Calculations on orthorhombic HfGeO4 (space group Pmn21, #31) with r²SCAN yield a lowest q = 0 optical phonon frequency ν_opt (minus sign if imaginary) of 93.19 cm-1.
With PET-OMAD-S (machine-learned potential), we obtain for rhombohedral InGa5Sb6 (space group R3, #146) (under biaxial strain of +2% in the (0001) plane) (remark: without LO-TO splitting) a top zone-centre optical mode of 202 cm-1.
Calculations on rhombohedral CaCrF6 (space group R-3, #148) with PBEsol yield a lowest q = 0 optical phonon frequency ν_opt (minus sign if imaginary) of 51.42 cm-1.
With PBEsol, we obtain for cubic HfIrSn (space group F-43m, #216) an electronic DOS in a window of about ±0.2 eV centered on the Fermi energy of 1.312 states/eV per atom, an average Fermi velocity of 2.629 10⁵ m/s, a Hill shear modulus of 47.77 GPa, a VRH Young's modulus of 130.4 GPa, a C11 of 235.3 GPa and a C12 of 123.7 GPa.
With RPA@r2SCAN, we obtain for ScPtCuZn (space group F-43m) a formation energy of -0.65 eV/atom.
Calculations on orthorhombic InGaAl2P4 (space group Amm2, #38) (under biaxial strain of +1% in the (001) plane) with PET-OMAD-S (machine-learned potential) yield a mean atomic volume of 21.7 Å³/atom.
Calculations on TaTiGeSi3 (space group C2) with PBEsol yield a vL (polycrystal) of 6.723 km/s, a transverse sound velocity vt of the polycrystalline aggregate of 4.116 km/s and an elastic-constant Debye temperature TD of 555.6 K.
Calculations on hexagonal BaPt3Cu2 (space group P6/mmm, #191) with HSE06 yield a formation energy of -0.59 eV/atom.
With vdW-DF2, we obtain for AlB3N3P (space group Cm) a CBM effective mass of 0.78 m0.
Calculations on Hf3Ni2Ga (space group P4/mmm) with PBEsol yield a lowest q = 0 optical phonon frequency ν_opt (minus sign if imaginary) of 52.39 cm-1.
With PET-OMat-S (machine-learned potential), we obtain for tetragonal Si2GeC (space group P-4m2, #115) (remark: doubtful: the cell and its end members may not have kept one structure) an enthalpy of mixing ΔH_mix from the F-43m end members SiC and SiGe of 407.1 meV per atom.
Calculations on hexagonal InS (space group P-6m2, #187) (keeping the InSe lattice) with r2SCANh yield a calculated direct gap Eg,dir of 1.381 eV. As measured, unstrained InS (β, orthorhombic) has a smallest direct gap of 2.58 eV.
With r²SCAN, we obtain for hexagonal Mg2IrAl3 (space group P63/mmc, #194) an electronic DOS in a window of about ±0.4 eV centered on the Fermi energy of 0.373 states/eV per atom.
With r²SCAN, we obtain for monoclinic InCu3S2 (space group C2/m, #12) (remark: doubtful) a harmonic average of the effective mass of holes over crystal directions of 0.435 m0.
With TASK, we obtain for rhombohedral Cd4HgSe5 (space group R3m, #160) (P = 8 GPa) a calculated direct gap Eg,dir of 1.349 eV.
With SevenNet-0 (machine-learned potential), we obtain for hexagonal TiIrGe (space group P-6m2, #187) (remark: without LO-TO splitting) a top zone-centre optical mode of 203 cm-1.
With PBEsol, we obtain for trigonal Hf2TiIr9 (space group P-3m1, #164) a vL (polycrystal) of 5.195 km/s, a transverse sound velocity vt of the polycrystalline aggregate of 2.897 km/s and an elastic-constant Debye temperature TD of 391.5 K.
Calculations on trigonal Zn2Hg2SeTe3 (space group P3m1, #156) (-2.4% (10-10) biaxial strain, out-of-plane dimension fixed) with PET-MAD-S 1.6 (machine-learned potential) yield an elastic strain energy of 12.11 meV per atom and an avg. in-plane stress (+ = tension) of -2.802 GPa.
Calculations on trigonal Al3P2As (space group P3m1, #156) with GFN1-xTB (tight binding) yield a lowest q = 0 optical phonon frequency ν_opt (minus sign if imaginary) of 60.50 cm-1.
Calculations on Rb5H4Cl (space group Immm) with SOGGA yield a calculated energy band gap of 2.98 eV.
Calculations on trigonal Cd2LaS3 (space group P-3m1, #164) with LDA (VWN) yield an electronic DOS in a window of about ±0.2 eV centered on the Fermi energy of 0.430 states/eV per atom.
With HSEsol, we obtain for tetragonal Sr4Mn4Sn3Ge (space group I4mm, #107) (remark: not the ground state) an electronic DOS in a window of about ±0.4 eV centered on the Fermi energy of 0.274 states/eV per atom, a spin polarization around the Fermi energy of -36.72 % and a maximum atom-resolved spin moment of 4.532 μ_B.
With MS0, we obtain for W4GaGeC2 (space group P-6m2) a calculated energy band gap of 0.00 eV.
With PBEsol, we obtain for orthorhombic ZrTiPd (space group Cmcm, #63) a formation energy of -0.44 eV/atom.